monoclinic C3H10Br3HgN [P2_1/c] by r2SCAN+rVV10 -> electron density of states mass 0.82 m_e, effective density of conduction states at 300 K 1.9e+19 per cm³, distance to the next conduction band 0.20 eV, hole mass 3.3 m_e, hole density of states mass 4.4 m_e, effective density of valence states at 300 K 2.3e+20 per cm³
AcSeI [P4/nmm] by hybrid DFT (HSE06) -> computed band gap 3.38 eV
trigonal DyAl2Si2 [P-3m1] by DFT (r2SCAN) -> electrons per atom (filled shells, Dy 5d) 2.3, band centre from the Fermi level (filled shells, Dy 5d) -3.11 eV, electrons per atom (filled shells, Al 3p) 1.9, band centre from the Fermi level (filled shells, Al 3p) -5.08 eV, electrons per atom (filled shells, Si 3p) 3.2, band centre from the Fermi level (filled shells, Si 3p) -3.61 eV
tetragonal ScTi4Ir5 [P4/mmm] by DFT (r2SCAN) -> bulk modulus 222 GPa
trigonal Sc2Mg7 [P-31m] by DFT (r2SCAN) -> electrons per atom (filled shells, Sc 3d) 2.1, band centre from the Fermi level (filled shells, Sc 3d) -0.93 eV
tetragonal Ti5Mo4Zn [P4/mmm] by DFT (r2SCAN) -> states at the Fermi level per eV per atom of its element (Ti 3d) 1.24, states at the Fermi level per eV per atom of its element (Mo 4d) 1.28, states at the Fermi level per eV per atom of its element (Zn 3d) 0.026
tetragonal TaGa2Al [I4/mmm] by DFT (r2SCAN) -> wavelength (dip in reflectance) 530 nm, reflectance (dip in reflectance) 49 %
Sr2Cu4Ga3Sn [P-4m2] by DFT (r2SCAN) -> reflectance (450 nm) 60 %, reflectance (550 nm) 67 %, reflectance (633 nm) 72 %, reflectance (650 nm) 73 %
orthorhombic BiCu5S4 [Pmmn] by r2SCAN shifted to the HSE06 gap -> refractive index at 589 nm (along a) 3.65, refractive index at 589 nm (along b) 3.92, refractive index at 589 nm (along c) 3.55
CsYbGaS3 [Cmcm] by r2SCAN+rVV10 -> energy of formation -1.62 eV per atom
C12H7BrCl2O3S [P-1] by r2SCAN+rVV10 -> field gradient Vzz (S) 8.49 ×10²¹ V/m², field gradient's asymmetry (S) 0.05, quadrupole coupling size (S) 14.3 MHz, highest NQR line (S) 7.13 MHz, field gradient Vzz (Br) 75.0 ×10²¹ V/m², field gradient's asymmetry (Br) 0.11
orthorhombic Mg6ZnGa5 [Cmmm] by DFT (r2SCAN) (remark: metallic, and in good metals electrons carry most of the heat) -> bulk over shear modulus 2.03, longitudinal sound speed 4.66 km/s, transverse sound speed 2.54 km/s, mean sound speed 2.83 km/s, Debye temperature 320 K, minimum lattice thermal conductivity 0.78 W/(m K)
cubic V6NiSb [Pm-3] by DFT (r2SCAN) -> electrons per atom (filled shells, V 3d) 4.0, band centre from the Fermi level (filled shells, V 3d) -1.65 eV, electrons per atom (filled shells, Ni 3d) 8.7, band centre from the Fermi level (filled shells, Ni 3d) -2.50 eV, electrons per atom (filled shells, Sb 5s) 1.4, band centre from the Fermi level (filled shells, Sb 5s) -11.26 eV
sinhalite (MgAlBO4) by r2SCAN shifted to the HSE06 gap -> onset of direct absorption at 1 per μm 8.40 eV, computed onset above band gap 0.15 eV, onset of direct absorption at 10 per μm 8.90 eV, direct absorption at 589 nm 0.00 per μm, efficiency of an ideal solar cell 0.5 μm thick by direct absorption 0.0 %
orthorhombic Pd4Se [Fdd2] by DFT (r2SCAN) -> unscreened plasma energy of free electrons 2.64 eV, least unscreened plasma energy over polarisations 1.95 eV, plasmonic quality −ε1/ε2 at 633 nm 0.27, sunlight absorbed by an opaque piece 39 %, daylight through a 10 nm film 25 %, width of hyperbolic range 0.00 eV
cubic VCrRuGa [F-43m] by DFT (r2SCAN) -> interband ε2 (3 eV) 30, interband ε2 (5 eV) 9.5
tetragonal SrPdSn3 [I4mm] by DFT (r2SCAN) -> resistivity times mean free path along worst axis 24.4 ×10⁻¹⁶ Ω m²
K3Sc3NpTe8 [R-3m] by r2SCAN+rVV10 -> volume 34.3 Å³ per atom
trigonal BaTiTeO6 [P-31c] by r2SCAN shifted to the HSE06 gap -> onset of direct absorption at 1 per μm 4.88 eV, computed onset above band gap 0.61 eV, onset of direct absorption at 10 per μm 5.18 eV, direct absorption at 589 nm 0.00 per μm, efficiency of an ideal solar cell 0.5 μm thick by direct absorption 0.0 %
monoclinic Cs2AcBiS4 [P2/m] by r2SCAN+rVV10 shifted to the HSE06 gap -> computed onset above band gap 0.48 eV, onset of direct absorption at 10 per μm 3.41 eV, direct absorption at 589 nm 0.00 per μm, efficiency of an ideal solar cell 0.5 μm thick by direct absorption 4.1 %
monoclinic La2Mg6Ag [C2/m] by DFT (r2SCAN) -> mean Bader charge (La) 0.86 e, mean Bader charge (Mg) 0.32 e, mean Bader charge (Ag) -3.15 e
tetragonal Cu12GaGe3 [P4/mmm] by DFT (r2SCAN) -> mean Bader charge (Cu) 0.01 e, mean Bader charge (Ga) 0.24 e, mean Bader charge (Ge) -0.11 e
orthorhombic LiCrAsO [Pmma] by DFT (r2SCAN) -> field gradient Vzz (O) -6.20 ×10²¹ V/m², field gradient's asymmetry (O) 0.57, quadrupole coupling size (O) 3.84 MHz, highest NQR line (O) 1.09 MHz
RbU2O5F [P4/mmm] by r2SCAN+U shifted to the HSE06 gap -> onset of direct absorption at 1 per μm 4.85 eV, computed onset above band gap 1.07 eV, onset of direct absorption at 10 per μm 4.98 eV, direct absorption at 589 nm 0.00 per μm, efficiency of an ideal solar cell 0.5 μm thick by direct absorption 0.0 %